Simulation summary

crystal, system, method, remark, result
"Y–In pair (neutral atoms, isolated)", lowest-energy electronic state found, scalar-relativistic r2SCAN, -, E_HOMO at R = 2.2 Å -3.36 eV; E_HOMO at R = 2.4 Å -3.85 eV; E_HOMO at R = 2.6 Å -3.91 eV
an isolated pair of neutral Sr and Mo atoms, lowest electronic state found, scalar-relativistic r2SCAN, -, E_HOMO at R = 1.4 Å -4.05 eV; E_HOMO at R = 1.5 Å -3.77 eV; E_HOMO at R = 1.6 Å -3.56 eV; E_HOMO at R = 1.8 Å -3.33 eV; E_HOMO at R = 2 Å -3.06 eV; E_HOMO at R = 2.2 Å -3.36 eV
"V–Cu pair (neutral atoms, isolated)", lowest-energy electronic state found, scalar-relativistic r2SCAN, -, E_HOMO at R = 1.8 Å -3.77 eV; E_HOMO at R = 2 Å -3.83 eV
"V–Bi pair (neutral atoms, isolated)", lowest-energy electronic state found, scalar-relativistic r2SCAN, -, E_HOMO at R = 0.3 Å -2.45 eV; E_HOMO at R = 0.35 Å -3.16 eV; E_HOMO at R = 0.4 Å -4.24 eV; E_HOMO at R = 0.45 Å -4.50 eV; E_HOMO at R = 0.5 Å -4.49 eV; E_HOMO at R = 0.6 Å -4.80 eV
an isolated pair of neutral Ca and Sn atoms, lowest electronic state found, scalar-relativistic r2SCAN, -, E_HOMO at R = 0.6 Å -3.82 eV; E_HOMO at R = 0.7 Å -3.77 eV; E_HOMO at R = 0.8 Å -3.11 eV; E_HOMO at R = 0.9 Å -2.59 eV; E_HOMO at R = 1 Å -3.56 eV; E_HOMO at R = 1.1 Å -3.53 eV
an isolated pair of neutral Rh and Hg atoms, lowest electronic state found, scalar-relativistic r2SCAN, -, E_HOMO at R = 0.9 Å -5.91 eV; E_HOMO at R = 1 Å -5.66 eV; E_HOMO at R = 1.1 Å -4.83 eV; E_HOMO at R = 1.2 Å -5.26 eV; E_HOMO at R = 1.3 Å -4.68 eV; E_HOMO at R = 1.4 Å -4.48 eV
"Ca–Rb pair (neutral atoms, isolated)", lowest-energy electronic state found, scalar-relativistic r2SCAN, -, E_HOMO at R = 2 Å -1.72 eV; E_HOMO at R = 2.2 Å -2.09 eV; E_HOMO at R = 2.4 Å -2.26 eV; E_HOMO at R = 2.6 Å -2.27 eV; E_HOMO at R = 2.8 Å -2.20 eV; E_HOMO at R = 3 Å -2.10 eV
"Xe–Pt pair (neutral atoms, isolated)", lowest-energy electronic state found, scalar-relativistic r2SCAN, -, E_HOMO at R = 0.4 Å -4.25 eV; E_HOMO at R = 0.45 Å -3.42 eV; E_HOMO at R = 0.5 Å -3.13 eV; E_HOMO at R = 0.6 Å -3.16 eV; E_HOMO at R = 0.7 Å -3.38 eV; E_HOMO at R = 0.8 Å -2.10 eV
isolated system of two neutral tungsten atoms, lowest-energy electronic state found, scalar-relativistic r2SCAN, -, E_HOMO at R = 0.45 Å -3.13 eV; E_HOMO at R = 0.5 Å -3.02 eV; E_HOMO at R = 0.6 Å -2.43 eV; E_HOMO at R = 0.7 Å -2.47 eV; E_HOMO at R = 0.8 Å -3.27 eV; E_HOMO at R = 0.9 Å -3.45 eV
an isolated pair of neutral Sr and Bi atoms, lowest electronic state found, scalar-relativistic r2SCAN, -, E_HOMO at R = 0.8 Å -3.27 eV; E_HOMO at R = 0.9 Å -3.00 eV; E_HOMO at R = 1 Å -2.90 eV; E_HOMO at R = 1.1 Å -2.80 eV; E_HOMO at R = 1.2 Å -2.62 eV; E_HOMO at R = 1.3 Å -2.36 eV
"K–Ba pair (neutral atoms, isolated)", lowest-energy electronic state found, scalar-relativistic r2SCAN, -, E_HOMO at R = 2 Å -2.05 eV; E_HOMO at R = 2.2 Å -2.23 eV; E_HOMO at R = 2.4 Å -2.41 eV; E_HOMO at R = 2.6 Å -2.51 eV; E_HOMO at R = 2.8 Å -2.51 eV; E_HOMO at R = 3 Å -2.43 eV
"V–Cd pair (neutral atoms, isolated)", lowest-energy electronic state found, scalar-relativistic r2SCAN, -, E_HOMO at R = 0.6 Å -2.73 eV; E_HOMO at R = 0.7 Å -3.73 eV; E_HOMO at R = 0.8 Å -3.27 eV; E_HOMO at R = 0.9 Å -3.41 eV; E_HOMO at R = 1 Å -3.76 eV; E_HOMO at R = 1.1 Å -4.03 eV
"F–Cd pair (neutral atoms, isolated)", lowest-energy electronic state found, scalar-relativistic r2SCAN, -, E_HOMO at R = 1.8 Å -5.75 eV
"Cl–Sb pair (neutral atoms, isolated)", lowest-energy electronic state found, scalar-relativistic r2SCAN, -, E_HOMO at R = 1.2 Å -3.88 eV; E_HOMO at R = 1.3 Å -3.93 eV; E_HOMO at R = 1.4 Å -4.02 eV; E_HOMO at R = 1.5 Å -4.14 eV; E_HOMO at R = 1.6 Å -4.30 eV; E_HOMO at R = 1.8 Å -4.66 eV
an isolated pair of neutral Fe and Bi atoms, lowest electronic state found, scalar-relativistic r2SCAN, -, E_HOMO at R = 0.35 Å -3.64 eV; E_HOMO at R = 0.4 Å -3.36 eV; E_HOMO at R = 0.45 Å -3.54 eV; E_HOMO at R = 0.5 Å -3.45 eV; E_HOMO at R = 0.6 Å -4.12 eV; E_HOMO at R = 0.7 Å -4.42 eV
"As–La pair (neutral atoms, isolated)", lowest-energy electronic state found, scalar-relativistic r2SCAN, -, E_HOMO at R = 2.2 Å -3.41 eV
"Na–Tl pair (neutral atoms, isolated)", lowest-energy electronic state found, scalar-relativistic r2SCAN, -, E_HOMO at R = 2 Å -3.41 eV; E_HOMO at R = 2.2 Å -3.21 eV; E_HOMO at R = 2.4 Å -3.05 eV; E_HOMO at R = 2.6 Å -2.91 eV; E_HOMO at R = 2.8 Å -2.80 eV
"Pd–Cs pair (neutral atoms, isolated)", lowest-energy electronic state found, scalar-relativistic r2SCAN, -, E_HOMO at R = 1.4 Å -2.95 eV; E_HOMO at R = 1.5 Å -2.95 eV; E_HOMO at R = 1.6 Å -2.94 eV; E_HOMO at R = 1.8 Å -2.92 eV; E_HOMO at R = 2 Å -2.93 eV; E_HOMO at R = 2.2 Å -2.96 eV
isolated system of two neutral tin atoms, lowest-energy electronic state found, scalar-relativistic r2SCAN, -, E_HOMO at R = 0.35 Å -5.64 eV; E_HOMO at R = 0.4 Å -5.73 eV; E_HOMO at R = 0.45 Å -5.88 eV; E_HOMO at R = 0.5 Å -5.75 eV; E_HOMO at R = 0.6 Å -3.36 eV; E_HOMO at R = 0.7 Å -3.02 eV
an isolated pair of neutral Li and Zn atoms, lowest electronic state found, scalar-relativistic r2SCAN, -, E_HOMO at R = 0.7 Å -4.28 eV; E_HOMO at R = 0.8 Å -4.05 eV; E_HOMO at R = 0.9 Å -3.86 eV; E_HOMO at R = 1 Å -3.69 eV; E_HOMO at R = 1.1 Å -3.52 eV; E_HOMO at R = 1.2 Å -3.35 eV
"Ga–Br pair (neutral atoms, isolated)", lowest-energy electronic state found, scalar-relativistic r2SCAN, -, E_HOMO at R = 2 Å -6.04 eV
"Mg–Te pair (neutral atoms, isolated)", lowest-energy electronic state found, scalar-relativistic r2SCAN, the basis may hold a barely bound electron too tightly, E_HOMO at R = 0.4 Å 0.33 eV
"Si–Ru pair (neutral atoms, isolated)", lowest-energy electronic state found, scalar-relativistic r2SCAN, -, E_HOMO at R = 1.8 Å -4.53 eV; E_HOMO at R = 2 Å -4.43 eV
"Sr–Ag pair (neutral atoms, isolated)", lowest-energy electronic state found, scalar-relativistic r2SCAN, -, E_HOMO at R = 1.3 Å -2.69 eV; E_HOMO at R = 1.4 Å -2.63 eV; E_HOMO at R = 1.5 Å -2.56 eV; E_HOMO at R = 1.6 Å -2.92 eV; E_HOMO at R = 1.8 Å -2.97 eV; E_HOMO at R = 2 Å -3.02 eV